{"formula": "Ba3O16P4Sc2", "sg": "P2_1/c", "xc": "r2SCAN meta-GGA", "formation enthalpy [eV per atom]": -3.16}
{"formula": "RbCrI3", "sg": "C2/c", "xc": "r2SCAN+U+rVV10", "formation enthalpy [eV per atom]": -1.02}
{"formula": "NaO8Pu3Rb4", "sg": "R-3m", "xc": "r2SCAN meta-GGA", "formation enthalpy [eV per atom]": -2.56}
{"formula": "O7P2Ti", "sg": "P2_1/c", "xc": "r2SCAN meta-GGA", "formation enthalpy [eV per atom]": -2.68}
{"formula": "Ba2MgRh2", "sg": "Immm", "xc": "r2SCAN meta-GGA", "formation enthalpy [eV per atom]": -0.26}
{"formula": "AlHSe2", "sg": "Pma2", "xc": "r2SCAN+rVV10", "formation enthalpy [eV per atom]": -0.62}
{"formula": "F4OSeTl2", "sg": "Cmcm", "xc": "r2SCAN+rVV10", "formation enthalpy [eV per atom]": -1.71}
{"formula": "AuCH5SBr3", "sg": "P1", "xc": "r2SCAN+rVV10", "formation enthalpy [eV per atom]": -0.23}
{"formula": "Br6In2NaRb", "sg": "R3", "xc": "r2SCAN+rVV10", "formation enthalpy [eV per atom]": -1.27}
{"formula": "Na2UPuSe4", "sg": "P2/m", "xc": "r2SCAN+rVV10", "formation enthalpy [eV per atom]": -1.67}
{"formula": "Ge3Te3Y10", "sg": "P-62m", "xc": "r2SCAN meta-GGA", "formation enthalpy [eV per atom]": -1.00}
{"formula": "C18H12CuS12", "sg": "P-1", "xc": "r2SCAN+rVV10", "formation enthalpy [eV per atom]": 0.10}
{"formula": "Al9MnSr", "sg": "P6_3/mmc", "xc": "r2SCAN meta-GGA", "formation enthalpy [eV per atom]": -0.15}
{"formula": "Ce2Ni3Si5", "sg": "Ibam", "xc": "r2SCAN meta-GGA", "formation enthalpy [eV per atom]": -0.78}
{"formula": "Pr4S22Y11", "sg": "C2/m", "xc": "r2SCAN meta-GGA", "formation enthalpy [eV per atom]": -2.42}
{"formula": "Cu3Sc2Zn", "sg": "P6_3/mmc", "xc": "r2SCAN meta-GGA", "formation enthalpy [eV per atom]": -0.29}
{"formula": "AsBiK4Na2", "sg": "P-6m2", "xc": "r2SCAN+rVV10", "formation enthalpy [eV per atom]": -0.51}
{"formula": "O12PuY6", "sg": "R-3", "xc": "r2SCAN meta-GGA", "formation enthalpy [eV per atom]": -3.69}
{"formula": "ZnIn2Ga3", "sg": "Cm", "xc": "r2SCAN meta-GGA", "formation enthalpy [eV per atom]": 0.06}
{"formula": "Sc7Zr2", "sg": "P-31m", "xc": "r2SCAN meta-GGA", "formation enthalpy [eV per atom]": 0.07}
{"formula": "SmCoSb3", "sg": "Pbcm", "xc": "r2SCAN meta-GGA", "formation enthalpy [eV per atom]": -0.58}
{"formula": "Hf3Ru4Al", "sg": "R-3m", "xc": "r2SCAN meta-GGA", "formation enthalpy [eV per atom]": -0.85}
{"formula": "Al4Ge9Sr7", "sg": "Fmm2", "xc": "r2SCAN meta-GGA", "formation enthalpy [eV per atom]": -0.57}
{"formula": "Nb2STe2", "sg": "P2_1/m", "xc": "r2SCAN meta-GGA", "formation enthalpy [eV per atom]": -0.78}
{"formula": "BiLuO6Yb2", "sg": "P2_1/c", "xc": "r2SCAN meta-GGA", "formation enthalpy [eV per atom]": -2.87}
{"formula": "CdSnTeO6", "sg": "P321", "xc": "r2SCAN meta-GGA", "formation enthalpy [eV per atom]": -1.45}
{"formula": "AcNpPO2", "sg": "Cmcm", "xc": "r2SCAN meta-GGA", "formation enthalpy [eV per atom]": -2.91}
{"formula": "AsLa5Pt2", "sg": "I4/mcm", "xc": "r2SCAN meta-GGA", "formation enthalpy [eV per atom]": -1.06}
{"formula": "SbTe3", "sg": "Pmmm", "xc": "r2SCAN+rVV10", "formation enthalpy [eV per atom]": 0.03}
{"formula": "Al3Fe2Y", "sg": "Cmcm", "xc": "r2SCAN meta-GGA", "formation enthalpy [eV per atom]": -0.31}
{"formula": "Ag3AuO2", "sg": "R-3m", "xc": "r2SCAN meta-GGA", "formation enthalpy [eV per atom]": -0.14}
{"formula": "C15H13NiS4", "sg": "P-1", "xc": "r2SCAN+rVV10", "formation enthalpy [eV per atom]": 0.04}